First-principles data

[TPSS] ZrWN2 (P-6): formation energy = -1.02 eV/atom
[PBEsol] BaSnCuSe3 (No. 11): formation energy = -0.88 eV/atom
[r²SCAN] CaSnS2 (Fd-3m): formation energy = -1.38 eV/atom
[r²SCAN-L] CaYIr2Ga (No. 44) (remark: doubtful: it includes the strain energy of another functional's geometry): formation energy = -0.79 eV/atom